DFT results

formula; space group; case; method; remark; result
gas-phase reaction ZrCl(OMe)3 → Zr(OMe)3 + Cl; -; -; a collision-limit estimate on ωB97M-V//PBE0-D3(BJ); not checked against measurements; "upper bound on log10(k∞/s⁻¹) at 200 °C -37.9; upper bound on log10(k∞/s⁻¹) at 300 °C -28.1; upper bound on log10(k∞/s⁻¹) at 400 °C -21.3"
bare InP (110) substrate; -; F atom (bonded to P of the surface) of reacted XeF2 (split into Xe (with no bond to the surface), F (on P) and F (on In)), surface concentration Γ = 0.68 nm⁻²; r²SCAN+rVV10; other products may be lower; "F–P(surf) bond length 1.62 Å; vertical offset Δz from the highest non-H atom of the pre-adsorption surface 0.9 Å"
wz-GaN:Zn,Ge with 8.33% Zn and 8.33% Ge as percentages of all cation sites; -; fully relaxed, single Ga40Zn4Ge4N48 SQS, single domain; r²SCAN+rVV10; this method missed its lab check; "33 component of the piezoelectric strain tensor d 2.7 pm/V; 31 component of the piezoelectric strain tensor d -1.4 pm/V; 15 component of the piezoelectric strain tensor d -3.2 pm/V; effective d33,f of a film clamped by its substrate, along c 1.95 pm/V"
low-density a-InGaZnO4 model with ρ = 5.53 g·cm⁻³; -; "11 O atoms (those within 4 Å of the defect) at interstitial H (charge -1; as H on metal; nearest metals In at 1.9 Å, In at 2.0 Å, Zn at 2.2 Å, Ga at 3.2 Å and Zn at 3.3 Å)"; r2SCAN meta-GGA; "not checked against measurements; a learned potential made the glass; usually not the lowest form at this charge; without the cell's charged background, about 0.2 eV higher per unit of positive charge"; site-averaged initial-state O 1s CLBE shift relative to the same sites without the defect -0.20 eV
glassy phosphosilicate network of composition Si32P4O74 with 0.125 P atoms per Si; -; one triplet O2 molecule; PBE0-D3(BJ) on r²SCAN+rVV10 geometries; "not checked against measurements; the glass is a bond-switching model; the search can miss sites where the gas takes an electron or reacts"; solution energy at the most stable site (relative to the free gas, negative if bound, median of 5 cells) -0.22 eV
polar Pca2₁ phase of HfO2 with 3.12 cat.% Ca and compensating vacancies on 1.56% of O sites; -; (111) film, -2% biaxial strain, Hf31CaO63 SQS cell, single domain, axis 1 = long axis, axis 3 ∥ P (fluorite reference); r²SCAN+rVV10; not checked against measurements; "stiffness matrix element C44 96 GPa; stiffness matrix element C55 98 GPa; stiffness matrix element C66 136 GPa"
AlN(10-10) surface with one terminal Al-F bond per top-layer Al and one terminal N-H bond per top-layer N; -; etch step *NH + HBr(g) → Br (on 1 Al) + *NH-H (HBr splitting its H-Br bond), 0.93 nm² supercell; rev-vdW-DF2//r²SCAN+rVV10; not checked against measurements; "adsorption energy of the pre-reaction complex (negative if exothermic) -0.38 eV; ΔE (separated reactants → product) 1.70 eV"
hydroxylated α-Al2O3(0001), with 15.3 bridging OH per nm²; -; band of the O-H stretch of hydrogen-bonded OH bonded to two Al (2 modes per cell) at the reacting site before the step O-H* + MoOCl4 → O-MoOCl3* + HCl, 1.4 nm² cell; rev-vdW-DF2; such values missed their lab check in r2SCAN+rVV10; mean harmonic wavenumber weighted by IR intensity 3428 cm-1
β-Si3N4(0001) (6.0 NH2/nm², 6.0 NH/nm²); -; "Cl atom (in AlCl2H5HfN3; bonded to Al; accepting 2 H bonds from N) of the adsorbed product of the step Hf-N-H* + AlCl3 → Hf-N-AlCl2* + HCl (earlier: HfCl4 binds at N-H and loses Cl as HCl, then NH3 replaces the grafted group's Cl with NH2, releasing HCl (three times)), surface concentration Γ = 0.67 nm⁻²"; HSE06 ΔSCF on r²SCAN+rVV10 geometries; "its lab check passed, but had no case like this; the product may have lower forms"; chlorine 2p3/2 ionisation energy referred to the adsorbate-free surface's vacuum level after calibration against a single measured line 202.64 eV
outward diffusion of H at the Al/Rh-terminated RhAl(110) surface; -; 1.3 H atoms/nm², from its most stable site up to 2.15 Å deep to that on the surface; rev-vdW-DF2; not checked against measurements; "E_a (overall, without ZPE) 0.04 eV; zero-point energy (ZPE) contribution to the activation barrier -0.03 eV; attempt frequency ν_0 (T = 300 °C) 1e+13 s⁻¹"
amorphous In-Zn oxide (In:Zn = 1:1); -; "O atom (bonded to 4 In; 2.98 Å from the defect) at an O vacancy (charge 0; the missing O was bonded to 2 In and 1 Zn; nearest metals In at 1.7 Å, Zn at 1.7 Å, In at 1.8 Å, Zn at 3.4 Å and Zn at 3.5 Å)"; r2SCAN meta-GGA; "not checked against measurements; a learned potential made the glass; with the core hole its sign may differ"; "O 1s binding energy shift without final-state effects, relative to the O average in the defect-free film 0.17 eV; initial-state ΔBE(O 1s) vs. the same atom without the defect 0.12 eV"
germanium-I; -; Ta at a substitutional site (TaGe), 1 × 10^20 defects per cm^3, each with charge -1 and 2 unpaired electrons, no phonon scattering by free carriers; HSE06 (partly with r²SCAN force constants) + T-matrix and Boltzmann transport; "the same calculation in r2SCAN missed its lab check on dopants that give free carriers; leaves out scattering by the defect's spin or reorientation; from a small supercell, whose images affect the defect strongly"; "average defect scattering rate of 0.5 THz phonons from the force-constant difference alone 0.072 ns⁻¹; average defect scattering rate of 1 THz phonons from the force-constant difference alone 1.4 ns⁻¹; average defect scattering rate of 1.5 THz phonons from the force-constant difference alone 12 ns⁻¹; average defect scattering rate of 2 THz phonons from the force-constant difference alone 130 ns⁻¹; average defect scattering rate of 3 THz phonons from the force-constant difference alone 65 ns⁻¹; average defect scattering rate of 4 THz phonons from the force-constant difference alone 15 ns⁻¹"
low-cristobalite SiO2(101) (NH2 coverage: 4.9 nm⁻²); -; "band of the Si-N stretch of NH2 bonded to Si (mixed with the motion of the slab's own bonds; one mode per cell) at the reacting site before the step N-H* + SiMe3(NMe2) → N-SiMe3* + HNMe2, 1.6 nm² supercell"; r²SCAN+rVV10; "such values missed their lab check in r2SCAN+rVV10; one of several forms of this termination"; "ν̃_harm 887 cm-1; harmonic wavenumber with deuterium substituted for hydrogen 840 cm-1"
clean tungsten (110) surface; -; "reaction Zr(NMe2)4 → C8H23N4Zr* + H* (by C-H scission; Zr(NMe2)4 = tetrakis(dimethylamido)zirconium) at a full inhibitor layer of (dimethylamino)trimethylsilane (bound by SiMe3(NMe2) → SiC5H14N* + ½ H2; 2.0 per nm²), less one molecule per cell,, 1.48 nm² slab cell, gas phase at 10 Pa"; transition-state theory on rev-vdW-DF2//r²SCAN+rVV10; "not checked against measurements; other bonds change too; with estimated vibrations"; "Arrhenius parameter E_a for the rate constant from the adsorbed state at 250 °C 0.48 eV; log10 of the first-order rate constant for reaction of the adsorbed species, in s⁻¹, at 250 °C 8.5; log10 of the rate constant of the reverse reaction in s⁻¹ at 250 °C 1.6; log10 of the probability of reaction per gas-surface collision at 250 °C 0.0"
the gas-phase dissociation Sn(OH)2 → Sn(OH) + OH; -; -; CCSD(T)//ωB97X-D3(BJ); not checked against measurements; D_0 4.15 eV
SiF2* → SiF* + F* on Mo(110); -; -; harmonic transition-state theory on RPBE//rev-vdW-DF2; -; "log10 of the rate constant of the forward reaction in s⁻¹ at 200 °C 9.3; log10 of the rate constant of the forward reaction in s⁻¹ at 300 °C 9.9; log10 of the rate constant of the forward reaction in s⁻¹ at 400 °C 10.2; log10 k_b (s⁻¹ per site, unit coverages) at 300 °C 6.7; log10 of the reactive sticking coefficient at 300 °C 0.0"
anatase-phase TiO2 with 1 Ti replaced by Sr and 2 O replaced by F in a cell of 16 formula units; -; lowest-energy configuration found, zero stress; HSE06 on r²SCAN+rVV10 geometries; "the same calculation in r2SCAN+rVV10 missed its lab check; the rutile cell can't hold a distortion that may lower it; these methods wrongly put other TiO2 phases below rutile"; E − E_rutile -160.0 meV per formula unit
SiO2 on the (0001) and (000-1) surfaces of 4H-SiC; -; "O atom (bonded to 2 Si at 1.60 to 1.62 Å with an angle of 166°; 0.9 Å into the amorphous SiO2 from the interface at the Si face (0001) of 4H-SiC) in a stack"; PBEsol ΔSCF on HSE06 geometries; "atoms' shifts narrowly missed their lab check; one small model of the interface"; "O 1s core-electron binding energy shift (ΔCEBE), with the a-SiO2 interior average set to zero -0.61 eV; O 1s binding-energy shift in the initial-state approximation, referenced to the mean line inside the amorphous SiO2 layer -0.04 eV; screening contribution to the O 1s binding energy shift relative to the average in the amorphous SiO2 interior -0.57 eV"
freestanding ZrO2 membrane with (010) faces and 6 cation layers, derived from the monoclinic P21/c polymorph; -; after adsorption of 1 HF per 27 Å² on each of the two surfaces; PBEsol on r²SCAN+rVV10 geometries; "not checked against measurements; sensitive to the arrangement of H"; magnitude of the vacuum-level offset between the two faces 0.00 eV
HfO2; Pca21; Si on Hf's site, charge +1, spin 1/2, about C1 symmetry, nucleus: O with 1 Si at 1.87 Å and 2 Hf at 2.10 to 2.23 Å, 2.23 Å from the atom with the most spin; HSE06 hybrid DFT; the electron may be partly the host's own; "isotropic ¹⁷O hyperfine constant A_iso -49.4 MHz; anisotropic ¹⁷O hyperfine coupling constant b (A∥ = a + 2b) -40.9 MHz; quadrupolar coupling constant χ of oxygen-17 -3.20 MHz; asymmetry parameter η 0.58; spin-up minus spin-down electron count in the atom's Voronoi cell 0.241 electrons; integrated s spin density inside the atomic PAW sphere 0.008 electrons"
4H-silicon carbide; -; C–Si defect pair (C_{i}–Si_{C}), 4H polytype, charge 0, C1 symmetry, local vibrational mode: the 2nd highest of 3; r2SCAN meta-GGA; may lie within the host's longitudinal optical band; "ν_harm 1010 cm-1; harmonic frequency with ¹³C substituted for ¹²C at the defect C atom 991 cm-1; harmonic LVM frequency ω with ¹³C instead of ¹²C at one neighbour 1.48 Å from the defect C atom 998 cm-1"
amorphous In-Ga-Zn oxide (In:Ga:Zn = 2:1:3); -; O atom (bonded to 2 In and 1 Zn at 1.89 to 2.12 Å), defect-free, quenched sample 1; r²SCAN with semicore states; "such values missed their lab check; a learned potential made the glass"; ¹⁷O quadrupolar coupling constant C_Q 3.83 MHz
RuO2; P42/mnm; neutral O vacancy, removed O referred to the pure element; PBEsol on rescaled r²SCAN geometries; "not checked against measurements; run without spin, though r2SCAN would give the crystal moments"; formation energy 3.93 eV
the gas-phase dissociative electron attachment e⁻ + PH2(SMe) → PH2⁻ + SMe; -; -; ωB97M-V//ωB97X-D3(BJ); not checked against measurements; 0 K thermochemical threshold energy 1.52 eV